Computed values

formula & space group & case & theory & remark & result & expt. \\
\hline
C15 Ni$_2$Hf & Fd$\bar{3}$m & Pd at the Ni position ($\mathrm{Pd_{Ni}}$), substituted fraction x = 1/16 & DFT (PBE) & - & lattice constant a 6.961 Å; mean distance from the doped site to its 6 nearest neighbours 2.529 Å; change in volume per atom 1.653 % & - \\
PtNa$_2$H$_4$ & I4/mmm & - & PW91 & - & electron effective mass 0.54 m_e & - \\
Al2PAs & P-4m2 & - & HSE06@PBE & - & calculated band gap 1.9 eV & - \\
TiZrO$_4$ & Pmn2$_1$ & (100) facet, film thickness 7.8 Å & SevenNet-0 (machine-learned potential) & - & surface energy 0.4 J/m2 & - \\
La$_2$Sb & I4/mmm & (100) facet, film thickness 9.1 Å & DFT (PBEsol) & - & density of states within about 0.2 eV of the Fermi level 1.323 states/eV per atom & - \\
hexagonal Na$_3$Sb & - & (0001) facet, film thickness 9.5 Å & DFT (PBE) & - & ionization potential 2.9 eV & Na3Sb (P63/mmc): ionisation energy = 3.1 eV (film, photoelectric threshold energy, photoemission threshold) \\
Sn$_2$Zr & Fddd & (010) facet, film thickness 12.1 Å & DFT (PBE) & - & work function 4.4 eV & - \\
InB$_3$P$_2$Sb$_2$ & Pm & Se at the Sb position ($\mathrm{Se_{Sb}}$) (3-fold site), 12.5% Se substitution & PW91 & - & density of states within about 0.4 eV of the Fermi level 0.247 states/eV per atom & - \\
Al2O3 & - & (0001) film, about 9 Å thick, with Ga for the outermost Al & PBE0@PBE & - & electron affinity 1.6 eV & - \\
hcp Re & P6$_3$/mmc & neutral O at an interstitial site ($\mathrm{O_{i}}$), 36-atom cell, chemical potentials of the pure elements & DFT (PBE) & - & formation energy 0.2 eV & - \\
Ga$_2$PAs & R3m & neutral vacancy on the Ga sublattice ($\mathrm{V_{Ga}}$) (next to 1 As and 3 P), 32 atoms/cell & DFT (PBEsol) & - & mean outward shift of the defect site's first shell of neighbours -0.189 Å; largest shift of a host atom 0.438 Å & - \\
NiPt$_2$Pd & Pmmm & - & MACE-MPA-0 (machine-learned potential) & - & volume 15 Å³/atom & - \\
Ni$_2$YB$_2$C & I4/mmm & - & DFT (PBEsol) & - & density of states within about 0.2 eV of the Fermi level 0.479 states/eV per atom & - \\
PbFCl & P6$_3$/mmc & (11$\bar{2}$0) facet, film thickness 6.4 Å & DFT-LDA & doubtful: it includes the strain energy of another functional's geometry & surface energy 0.6 J/m2 & - \\
Al$_2$NiPt & I4/mmm & (100) facet, film thickness 8.3 Å & DFT-LDA & - & work function 4.8 eV & - \\
β-CdH$_2$O$_2$ & - & freestanding sheet, 2-layer-thick film & DFT-LDA & - & electron affinity 2.6 eV & - \\